Computed values

formula  space group  case  theory  surface energy γ [J m-2]
Bi4SnTe7  P-3m1  (10-14)-oriented surface  r²SCAN+rVV10  0.4